InGaS<sub>3</sub> [P6<sub>1</sub>], -3% uniaxial strain along [0001] by PBEsol -> hole mass (harmonic mean over directions) 1.489 m_e, energy relative to the unstrained cell 3.604 meV/atom, uniaxial stress, positive in tension -1.562 GPa
Mg<sub>3</sub>Cd<sub>3</sub>Se<sub>4</sub>Te<sub>2</sub> [P3m1] by AM05 -> hole mass (harmonic mean over directions) 0.326 m_e
ordered In<sub>0.75</sub>Ga<sub>0.25</sub>S [Cm], -2% biaxial strain in the (100) plane by rev-vdW-DF2 -> hole mass (harmonic mean over directions) 0.310 m_e, energy relative to the unstrained cell 6.480 meV/atom, mean in-plane stress, positive in tension -2.024 GPa
Ca<sub>2</sub>PN<sub>3</sub> [Cmce] by PBEsol (remark: doubtful) -> hole mass (harmonic mean over directions) 0.710 m_e
SnSi<sub>6</sub>C<sub>7</sub> [Imm2] by PBEsol -> hole mass (harmonic mean over directions) 0.623 m_e
Sr<sub>4</sub>Li<sub>4</sub>AsPBi<sub>2</sub> [P-6m2] by r2SCAN -> hole mass (harmonic mean over directions) 0.245 m_e
InAl<sub>7</sub>As<sub>7</sub>P [Cm], at 8 GPa by r2SCAN -> hole mass (harmonic mean over directions) 0.328 m_e
In<sub>2</sub>Al<sub>3</sub>PAs<sub>4</sub> [Imm2] by PBEsol -> hole mass (harmonic mean over directions) 0.171 m_e, shear modulus (Hill average) 34.58 GPa, Young's modulus (Hill average) 88.66 GPa, Poisson's ratio (Hill average) 0.282, Vickers hardness (empirical estimate) 5.221 GPa
Ca<sub>2</sub>ZrSnS<sub>6</sub> [P2<sub>1</sub>/c] by PBEsol -> hole mass (harmonic mean over directions) 0.556 m_e
NaSnF<sub>2</sub>Br [P2<sub>1</sub>/m] by TM (remark: doubtful) -> hole mass (harmonic mean over directions) 1.397 m_e
BaBiCuTe<sub>2</sub>Se [Cmc2<sub>1</sub>] by r2SCAN -> hole mass (harmonic mean over directions) 0.684 m_e
C<sub>12</sub>H<sub>12</sub>S<sub>4</sub> [P2<sub>1</sub>/c], at 2 GPa by rVV10 (remark: doubtful: the cell isn't fully relaxed) -> hole mass (harmonic mean over directions) 0.761 m_e
MgPb<sub>3</sub>Sn<sub>2</sub>Te<sub>6</sub> [P3m1] by PBEsol -> hole mass (harmonic mean over directions) 0.089 m_e, shear modulus (Hill average) 26.02 GPa, Young's modulus (Hill average) 65.80 GPa, elastic constant C11 78.56 GPa, elastic constant C12 25.08 GPa
B<sub>5</sub>P<sub>3</sub>As<sub>2</sub> [C2] by PBEsol -> hole mass (harmonic mean over directions) 0.266 m_e
ScGeBiTe<sub>4</sub>, 2D sheet, +0.5% biaxial strain in its plane by r2SCAN -> hole mass (harmonic mean over directions) 0.462 m_e, energy relative to the unstrained cell 0.303 meV/atom, mean in-plane stress, positive in tension 0.566 N/m
C12H12N2Te2 [P-1], -1.2% uniaxial strain along [001] by rVV10 (remark: doubtful: the cell may not be fully relaxed) -> hole mass (harmonic mean over directions) 1.063 m_e, energy relative to the unstrained cell 0.081 meV/atom, uniaxial stress, positive in tension -0.098 GPa
Hg<sub>3</sub>Cd<sub>5</sub>S<sub>7</sub>Se [P3m1], on the lattice of Hg3Zn5S7Se by PBEsol -> hole mass (harmonic mean over directions) 0.163 m_e
SnO [Pmn2<sub>1</sub>] by HSE06+D3(BJ) (remark: doubtful) -> hole mass (harmonic mean over directions) 0.663 m_e
BaSrYSbO6 [I-4] by r2SCAN (remark: doubtful) -> hole mass (harmonic mean over directions) 2.413 m_e
ScZn3AlO6 [R3m], at 3 GPa by SCAN -> hole mass (harmonic mean over directions) 1.183 m_e
ordered SnS<sub>0.5</sub>Se<sub>0.5</sub> [Pmc2<sub>1</sub>] by r2SCAN+rVV10 -> hole mass (harmonic mean over directions) 0.539 m_e
Ta<sub>2</sub>S<sub>5</sub> [C2/c] by LDA -> hole mass (harmonic mean over directions) 0.405 m_e
wolframite InNbO<sub>4</sub>, +1% biaxial strain in the (001) plane by MGGAC -> hole mass (harmonic mean over directions) 2.015 m_e
ordered Hf<sub>0.75</sub>Ti<sub>0.25</sub>S<sub>2</sub> [R-3m] by BEEF-vdW (remark: doubtful) -> hole mass (harmonic mean over directions) 0.361 m_e